With r²SCAN, we obtain for cubic gallium(III) arsenide (No. 216) (one-dimensional strain normal to (110), laterally clamped) a volumetric strain at a tensile strain of 1.2% of 1.2 %, a volumetric strain at a tensile strain of 3% of 3.0 %, a volumetric strain at a tensile strain of 6% of 6.0 %, a volumetric strain at a tensile strain of 9% of 9.0 %, a volumetric strain at a tensile strain of 12% of 12.0 % and a volumetric strain at a tensile strain of 15% of 15.0 %.
With r²SCAN, we obtain for cubic aluminum (No. 225) (relaxed (111)[11-2] shear, constant hydrostatic P = 8 GPa, stress and strain measured from the pressurized state) a change in volume when sheared to 1.4% strain of 0.0 %, a change in volume when sheared to 3.5% strain of 0.1 %, a change in volume when sheared to 7% strain of 0.3 %, a change in volume when sheared to 10.5% strain of 0.5 % and a change in volume when sheared to 14% strain of 0.8 %.
With r²SCAN, we obtain for cubic indium(III) phosphide (No. 216) (stretched equally in all directions within (100), thickness unconstrained) a relative volume change at 23% biaxial strain of 1.1 % and a relative volume change at 24% biaxial strain of -17.9 %.
With r²SCAN, we obtain for Si (Fd-3m) (under a constant hydrostatic tension of 2 GPa, in shear on (111) along [11-2], other stresses relaxed, stress and strain counted from the hydrostatic state) a change in volume when sheared to 1.4% strain of 0.0 %, a change in volume when sheared to 3.5% strain of 0.0 %, a change in volume when sheared to 7% strain of -0.1 %, a change in volume when sheared to 10.5% strain of -0.2 %, a change in volume when sheared to 14% strain of -0.5 % and a change in volume when sheared to 17.5% strain of -0.9 %.